We ran r²SCAN on Sc3AlSe3S3 (space group R3) and found that its energy of formation is -1.8 eV/atom. We ran HSE on Rh5PtAl6 (space group Cmmm) and found that its density of states within about 0.4 eV of the Fermi level is 0.219 states/eV per atom. We ran GGA-PBEsol on lanthanum disilicate (space group C2/m) (using the Gd2Si2O7 cell parameters) and found that its mean distance to the nearest neighbour is 1.742 Å and its mean distance from the La site to its 6 nearest neighbours is 2.339 Å. We ran GGA-PBEsol on Cs2LiNF6 (space group Fm-3m) (under 9 GPa) and found that its lowest optical phonon at the zone centre (negative if imaginary) is -307.9 cm⁻¹.